Computed values

Within DFT-PBEsol, adsorbed atomic Br on the (111) surface of Cu (space group Fm-3m) (unreconstructed, with the A step (close-packed, with a square microfacet), on the vicinal (557) surface with terraces 12.4 Å wide, one Br per 7.6 Å of step, with Br at the step, in an hcp hollow, bonded to 2 Cu of the step's edge and 1 Cu of the terrace) (remark: converged only to about 0.04 eV) is found to have a work function change relative to the clean surface of 0.12 eV.